Simulation summary

MACE-MPA-0 (machine-learned potential) gives InGaSb2 [Cm] (R3m order) an energy relative to the P1 order of 7.944 meV/atom.